Computed values

1. CdPbOCl2 in P21/c, No. 14, (0 1 0) surface, 12.1-Å-thick slab: TASK ionization energy 7.4 eV
2. Zr5Se4 in I4/m, No. 87, (0 0 1) surface, 7.2-Å-thick slab: r²SCAN mean distance to the nearest neighbour 2.687 Å, distance between the film's outermost nuclei 5.726 Å, shortest distance between two atoms 2.606 Å
3. Ni7Fe5 in C2/m, No. 12, (1 0 0) surface, 10.5-Å-thick slab: PBEsol density of states within about 0.2 eV of the Fermi level 0.964 states/eV per atom, spin polarisation near the Fermi level -59.00 %, largest spin moment on one atom 2.982 μB
4. LaBaTe2 in R3m, No. 160, neutral barium self-interstitial (Ba_i), 28-atom supercell: PBEsol density of states within about 0.4 eV of the Fermi level 0.554 states/eV per atom